Computed values

Compound & Case & Functional & Remark & Result \\
\hline
clean (100)-oriented TiN surface & bis(acetylacetonato)dioxomolybdenum adsorbed, surface cell area 1.78 nm² & r2SCAN+rVV10 & crowded by its periodic images; the adsorbed molecule has a nearly broken bond & difference in cell dipole moment, after minus before adsorption (positive if its positive end points outward) -0.05 e Å; ΔΦ 0.03 eV; ZPVE contribution to the adsorption energy 0.00 eV; ΔS_ads (harmonic, 250 °C, 1 bar) -266 J/(mol K) \\
hydroxylated monoclinic HfO₂(1̄11) slab with a terminal OH density of 2.3 nm⁻² and a bridging OH density of 2.3 nm⁻² & Mo(CO)6 adsorbed, surface cell area 1.31 nm² & rev-vdW-DF2//r2SCAN+rVV10 & not checked against measurements & E_ads of the molecule (negative = bound) -0.64 eV \\
clean W(110) surface & reaction C4H4N* + H2O → pyrrole + OH* at a full inhibitor layer of pyrrole (bound by pyrrole → C4H4N* + ½ H2; 4.7 per nm²), supercell area 1.48 nm², p_gas = 10 Pa & transition-state theory on r2SCAN+rVV10 & this method missed its lab check on layers' densities and losses & Arrhenius activation energy of the reaction from the adsorbed state at 250 °C 0.57 eV; lg(A/s⁻¹) for the forward reaction of the adsorbed reactant, T = 250 °C 10.9; log10 of the rate constant from the adsorbed state in s⁻¹ at 250 °C 5.4; log10 of the rate constant of the reverse reaction in s⁻¹ at 250 °C 0.4; kB T² d ln k_des/dT for the gaseous product at 250 °C 1.66 eV; log10 of the pre-exponential factor for product desorption in s⁻¹ at 250 °C 19.3 \\
methylated amorphous SiO₂ with 2.8 Si-CH₃/nm² and 1.4 OH/nm² (model of SiOCH) & reaction O-H* + Co(iPr-amd)2 → O-Co(iPr-amd)* + HiPr-amd (Co(iPr-amd)2 = bis(N,N'-diisopropylacetamidinato)cobalt) at a full inhibitor layer of (dimethylamino)trimethylsilane (bound by SiMe3(NMe2) + H* → SiC3H9* + C2H7N; 0.7 per nm²), supercell area 1.45 nm², p_gas = 10 Pa & transition-state theory on rev-vdW-DF2//r2SCAN+rVV10 & not checked against measurements; from a constrained structure, not a true saddle; one patch of a glass that a learned potential made; the slab may have a lower form; with estimated vibrations & Arrhenius activation energy of the reaction from the adsorbed state at 250 °C 0.47 eV; log10 of the rate constant from the adsorbed state in s⁻¹ at 250 °C 7.0; decadic logarithm of the reaction probability per incident molecule at 250 °C -7.0 \\